{"compound": "magnesium in Al₁₃Ga₂₃N₃₆", "method": "HSE06 configuration-coordinate curves (equal parabolas), with PBE+U band edges corrected to HSE06", "barrier to hole capture [eV]": 0.00314}
{"compound": "Hg in Al13Ga19In4N36", "method": "HSE06 configuration-coordinate curves (equal parabolas), with PBE+U band edges corrected to HSE06", "barrier to hole capture [eV]": 0.497}
{"compound": "Ba–S complex in Al₁₂Ga₂₄N₃₆", "method": "HSE06 configuration-coordinate curves (equal parabolas), with PBE+U band edges corrected to HSE06", "barrier to hole capture [eV]": 0.250}
{"compound": "Li–O complex in GaN", "method": "HSE06 configuration-coordinate curves (equal parabolas), with PBE+U band edges corrected to HSE06", "barrier to hole capture [eV]": 0.113}
{"compound": "carbon in AlN", "method": "HSE06 configuration-coordinate curves (equal parabolas), with PBE+U band edges corrected to HSE06", "barrier to hole capture [eV]": 0.581}
{"compound": "Hg–S complex in GaN", "method": "HSE06 configuration-coordinate curves (equal parabolas), with PBE+U band edges corrected to HSE06", "barrier to hole capture [eV]": 0.155}
{"compound": "Hg in Al4Ga29In3N36", "method": "HSE06 configuration-coordinate curves (equal parabolas), with PBE+U band edges corrected to HSE06", "barrier to hole capture [eV]": 0.558}
{"compound": "zinc in Al₃Ga₃₃N₃₆", "method": "VASP (PBE+U)", "barrier to hole capture [eV]": 0.0548, "luminescence energy [eV]": 2.52}